[BEEF-vdW on rev-vdW-DF2 geometries] bare Cu(111) substrate, ordered monolayer of the phosphonic acid C8H19O3P (R-PO(OH)2 → RPO3* + H2, R = octyl), 3.64 molecules/nm², 1 per cell (remark: this kind of calculation missed its lab check; such changes were mostly too negative): change in work function on coating = -0.55 eV
[rev-vdW-DF2] bare anatase TiO2(101), ordered monolayer of the phosphonic acid C2H7O3P (R-PO(OH)2 → RPO3H* + H*, R = ethyl, H* on a surface anion), 3.45 molecules per nm², 2 per cell (remark: this kind of calculation missed its lab check; such changes were mostly too negative): change in work function on coating (the step in the vacuum level, with no band bending) = -1.52 eV
[r2SCAN+rVV10 on rev-vdW-DF2 geometries] bare Au(111) substrate, ordered monolayer of the thiol C6HF5S (R-SH → RS* + ½ H2, R = pentafluorophenyl), 2.75 molecules/nm², 1 per cell (remark: this kind of calculation missed its lab check; without the metal adatoms that real thiolates bind; such changes were mostly too negative; without the herringbone reconstruction): change in work function on coating = 0.15 eV
[rev-vdW-DF2] pristine m-WO₃(001), ordered monolayer of the carboxylic acid C3H6O2 (R-COOH → RCOO* + H*, R = ethyl, H* on a surface anion), 1.84 molecules/nm², 1 per cell (remark: this kind of calculation missed its lab check; such changes were mostly too negative; protons moved, so the layer isn't quite the equation's product): change in work function on coating (the step in the vacuum level, with no band bending) = -1.43 eV
[rev-vdW-DF2] bare Ag(111) substrate, ordered monolayer of the phosphonic acid C10H6F17O3P (R-PO(OH)2 → RPO3H* + ½ H2, R = 1H,1H,2H,2H-perfluorodecyl), 3.47 molecules/nm², 1 per cell (remark: this kind of calculation missed its lab check; such changes were mostly too negative): change in work function on coating = 1.18 eV
[r2SCAN+rVV10 on rev-vdW-DF2 geometries] bare Mo(110) substrate, ordered monolayer of the alkyne C14H26 (R-C≡CH → RCC* + ½ H2, R = dodecyl), 4.09 molecules/nm², 2 per cell (remark: this kind of calculation missed its lab check; such changes were mostly too negative): change in work function on coating = -0.88 eV
[BEEF-vdW on rev-vdW-DF2 geometries] bare Ru(0001) substrate, ordered monolayer of the alkyne C14H26 (R-C≡CH → RCC* + ½ H2, R = dodecyl), 3.97 molecules/nm², 1 per cell (remark: this kind of calculation missed its lab check; such changes were mostly too negative): change in work function on coating = -1.13 eV
[rev-vdW-DF2] adsorbate-free TiN(100), ordered monolayer of the carboxylic acid C3H6O2 (R-COOH → RCOO* + ½ H2, R = ethyl), 3.2 molecules/nm², 2 per cell (remark: this kind of calculation missed its lab check; such changes were mostly too negative): change in work function on coating = 0.04 eV
[r2SCAN+rVV10 on rev-vdW-DF2 geometries] pristine (0001) face of the α polymorph of Al₂O₃, ordered monolayer of the thiol C6H6S (R-SH → RS* + H*, R = phenyl, H* on a surface anion), 5.11 molecules/nm², 2 per cell (remark: this kind of calculation missed its lab check; such changes were mostly too negative): change in work function on coating (the step in the vacuum level, with no band bending) = 0.60 eV
[BEEF-vdW on rev-vdW-DF2 geometries] pristine m-HfO₂(001), ordered monolayer of the sulfonic acid C8H18O3S (R-SO3H → RSO3* + H*, R = octyl, H* on a surface anion), 2.53 molecules/nm², 2 per cell (remark: this kind of calculation missed its lab check; such changes were mostly too negative; includes a rearrangement of the surface): change in work function on coating (the step in the vacuum level, with no band bending) = -1.23 eV
[optB88-vdW on rev-vdW-DF2 geometries] (0001) plane of low quartz (α-SiO₂) with a silanol number of 9.7 OH/nm² (all geminal), ordered monolayer of the aminosilane C15H35NSi (O-H* + R-SiMe2(NMe2) → O-SiMe2R* + HNMe2, R = undecyl), 2.44 molecules/nm², 2 per cell (remark: this kind of calculation missed its lab check; such changes were mostly too negative): change in work function on coating (the step in the vacuum level, with no band bending) = -0.66 eV
[BEEF-vdW on rev-vdW-DF2 geometries] bare Cu2O(111), ordered monolayer of the thiol C11H24S (R-SH → RS* + H*, R = undecyl, H* on a surface anion), 3.23 molecules per nm², 1 per cell (remark: this kind of calculation missed its lab check; such changes were mostly too negative; a non-stoichiometric surface may be more stable; includes a rearrangement of the surface): change in work function on coating (the step in the vacuum level, with no band bending) = -1.29 eV
[r2SCAN+rVV10 on rev-vdW-DF2 geometries] bare W(110), ordered monolayer of the phosphonic acid C12H24F3O3P (R-PO(OH)2 → RPO3H* + ½ H2, R = 12,12,12-trifluorododecyl), 4.72 molecules per nm², 1 per cell (remark: this kind of calculation missed its lab check; such changes were mostly too negative): change in work function on coating = -1.75 eV
[BEEF-vdW on rev-vdW-DF2 geometries] bare Co(0001) substrate, ordered monolayer of the sulfonic acid C12H26O3S (R-SO3H → RSO3* + ½ H2, R = dodecyl), 4.76 molecules/nm², 1 per cell (remark: this kind of calculation missed its lab check; such changes were mostly too negative): change in work function on coating = -0.59 eV
[rev-vdW-DF2] Si(111) surface whose outermost atoms are each bonded to one terminal H, ordered monolayer of the alkene C14H28 (Si-H* + R-CH=CH2 → Si-CH2CH2R*, R = dodecyl), 3.13 molecules/nm², 2 per cell (remark: this kind of calculation missed its lab check; such changes were mostly too negative): change in work function on coating (the step in the vacuum level, with no band bending) = -0.67 eV
[rev-vdW-DF2] bare Pt(111) substrate, ordered monolayer of the thiol C12H26S (R-SH → RS* + ½ H2, R = dodecyl), 4.28 molecules/nm², 2 per cell (remark: this kind of calculation missed its lab check; such changes were mostly too negative): change in work function on coating = -2.20 eV